First-principles data

| formula | symmetry | method | remark | result |
|---|---|---|---|---|
| CsNa2SbSe4 | I-42m, #121 | DFT-r2SCAN | - | shear modulus (VRH average) 8.16 GPa; Young's modulus (Voigt–Reuss–Hill average) 21.37 GPa; C11 38.49 GPa; C12 17.68 GPa; C13 11.11 GPa |
| Ta3W2Ru3 | Imm2, #44 | PET-OMat-S (machine-learned potential) | - | shear modulus (VRH average) 65.77 GPa; Young's modulus (Voigt–Reuss–Hill average) 181.2 GPa; VRH Poisson's ratio 0.377; polycrystalline longitudinal sound velocity 4.616 km s⁻¹; transverse elastic wave velocity in the polycrystal 2.049 km s⁻¹; Debye temperature from elastic constants 272.7 K |
| Cu3BiTe4 | P-43m, #215 | MACE-MPA-0 (machine-learned potential) | - | shear modulus (VRH average) 8.20 GPa; Young's modulus (Voigt–Reuss–Hill average) 23.09 GPa; C11 50.40 GPa; C12 37.14 GPa; C44 9.45 GPa; VRH Poisson's ratio 0.407 |
| Ti3NbZn8 | P3m1, #156 | PET-OMat-S (machine-learned potential) | - | shear modulus (VRH average) 60.92 GPa; Young's modulus (Voigt–Reuss–Hill average) 153.4 GPa; C11 189.8 GPa; C12 58.31 GPa; C13 68.56 GPa; C33 182.6 GPa |
| Na2InFeO4 | P2/m, #10 | MACE-MPA-0 (machine-learned potential) | - | shear modulus (VRH average) 56.24 GPa; Young's modulus (Voigt–Reuss–Hill average) 141.9 GPa; highest Gamma-point phonon wavenumber of the calculated cell 505.8 cm⁻¹; VRH Poisson's ratio 0.262; polycrystalline longitudinal sound velocity 6.016 km s⁻¹; transverse elastic wave velocity in the polycrystal 3.418 km s⁻¹ |
| Mo12Al3Ir | Fm-3, #202 | SevenNet-0 (machine-learned potential) | - | shear modulus (VRH average) 79.56 GPa; Young's modulus (Voigt–Reuss–Hill average) 214.4 GPa; C11 381.1 GPa; C12 161.8 GPa; C44 64.03 GPa; VRH Poisson's ratio 0.348 |
| HgBiP | R3m, #160 | SevenNet-0 (machine-learned potential) | doubtful: it relaxed to a cell whose proportions differ from the given one's by over 8% | shear modulus (VRH average) 4.06 GPa; Young's modulus (Voigt–Reuss–Hill average) 11.52 GPa; C11 43.03 GPa; C12 21.86 GPa; C13 16.99 GPa; C33 26.70 GPa |
| Zr3In2 | R-3m, #166 | PET-OMat-S (machine-learned potential) | - | shear modulus (VRH average) 21.01 GPa; Young's modulus (Voigt–Reuss–Hill average) 58.52 GPa; C11 143.8 GPa; C12 76.56 GPa; C13 56.59 GPa; C33 152.1 GPa |
| ZnCu2Ag | P4/mmm, #123 | PET-OMat-S (machine-learned potential) | - | shear modulus (VRH average) 35.81 GPa; Young's modulus (Voigt–Reuss–Hill average) 97.29 GPa; C11 141.7 GPa; C12 96.65 GPa; C13 105.0 GPa; C33 134.5 GPa |
| Zr4Fe2IrRh | P4/mmm, #123 | PET-OMat-S (machine-learned potential) | - | shear modulus (VRH average) 47.46 GPa; Young's modulus (Voigt–Reuss–Hill average) 129.3 GPa; C11 219.2 GPa; C12 131.1 GPa; C13 120.9 GPa; C33 228.9 GPa |
| EuPd5 | F-43m, #216 | PET-OMat-S (machine-learned potential) | - | shear modulus (VRH average) 35.35 GPa; Young's modulus (Voigt–Reuss–Hill average) 95.77 GPa; C11 149.3 GPa; C12 89.80 GPa; C44 39.66 GPa; VRH Poisson's ratio 0.354 |
| PdCN2 | P6_3/mmc, #194 | SevenNet-l3i5 (machine-learned potential) | - | shear modulus (VRH average) 30.78 GPa; Young's modulus (Voigt–Reuss–Hill average) 85.42 GPa; highest Gamma-point phonon wavenumber of the calculated cell 2006 cm⁻¹; VRH Poisson's ratio 0.388; polycrystalline longitudinal sound velocity 5.697 km s⁻¹; transverse elastic wave velocity in the polycrystal 2.440 km s⁻¹ |